{"compound": "ScRhH6", "space_group": "#166", "method": "DFT (r2SCAN)", "volume per atom [Å³ per atom]": 7.3}